Computed values

| Formula | Case | Functional | Remark | ε(0/-1) above EV of bixbyite In2O3 [eV] | ε(-1/-2) above EV of bixbyite In2O3 [eV] | ε(-2/-3) above EV of bixbyite In2O3 [eV] |
|---|---|---|---|---|---|---|
| V_In near the interface of an amorphous Al2O3 layer on bixbyite In2O3(001) | depth into In2O3 (bixbyite) from interface 1: 3.7 Å | HSE06 hybrid DFT | one site in one model; a metastable level; this method missed its lab check | 2.15 | 1.57 | 1.74 |